Calculated properties

compound	system	functional	remark	result
amorphous SiO₂ bearing 4.1 silicon-bound CH₃ groups per square nanometer	Si atom (in a molecule with no bond to the surface; bonded to 4 O) of intact adsorbed Si(OEt)4, adsorbate coverage of 0.69 per nm²	r²SCAN on r²SCAN+rVV10 geometries	one small patch, and a learned potential made the glass	ground-state partial charge on Si from Bader analysis 3.19 e; Bader charge of Si with the core hole (hole charge included) 3.41 e; screening electrons gained by the adsorbate with the core hole (Bader count, which overstates charge transfer) 0.05
bare α-Al2O3(0001)	reaction InMe3 → InMe2* + Me* (dissociative adsorption), cell area 1.37 nm²	RPBE//r²SCAN+rVV10	not checked against measurements; other bonds change too	ΔE from reactants at infinite separation to product -1.30 eV